Simulation summary

r²SCAN run on LaAlN2 in P212121 finished: density ρ = 5.77 g/cc, E_coh = 5.71 eV/atom
r²SCAN run on LaCoGe2 in Cmcm finished: average volume per atom = 19 Å3/atom
r2SCAN+U run on RbBiF4 in R-3m finished: average volume per atom = 18 Å3/atom
RPBE run on TbRu2Si2(001) slab in I4/mmm finished: H adsorption energy (RPBE) = -0.13 eV, S adsorption energy (RPBE) = -2.05 eV, RPBE adsorption energy of H relative to that of S = 1.92 eV
r2SCAN+rVV10 run on Hf4Nb4TlSi8Sb4Te4 in Cmmm finished: density ρ = 7.85 g/cc, energy relative to the most stable decomposition products = 32 meV/atom, E_coh = 5.25 eV/atom, Fermi-level density of states = 0.20 per eV per atom
r2SCAN+rVV10 run on RbInTe2 in C2/c finished: shear modulus G = 5 GPa, Young's modulus = 14 GPa
r²SCAN run on TlInCl2(110) slab in P213 finished: surface energy = 0.1 J/m2
the study of doping limits (r2SCAN, against HSE06's band edges) run on RbMgAs in P4/nmm finished: p-type pinning level E_pin − E_VBM = -0.49 eV, n-type dopability limit below the conduction-band minimum (CBM) = -0.40 eV